Calculated properties

Compound	System	Theory	Remark	Adsorbate-induced VL shift vs. the surface before adsorption [eV]
α-cristobalite SiO₂(101) with 4.9 Q³ silanols/nm²	adsorbed product of the step O-SiMe3* + O3 → O-SiMe2(CH2-OOOH)* (earlier: SiMe3(NMe2) binds at O-H and loses NMe2 as HNMe2), adsorbed at an areal density of 0.61/nm²	r2SCAN on r2SCAN+rVV10 geometries	the product may have lower forms	-0.19